DFT results

According to GFN1-xTB (tight binding), 21R-carborundum (under uniaxial strain of +1.5% in the [1-100] direction) has a reciprocal of the direction-averaged inverse hole effective mass of 0.856 m0. In experiments on unstrained SiC (4H, P63mc), the hole mass is 1 m_e (density-of-states).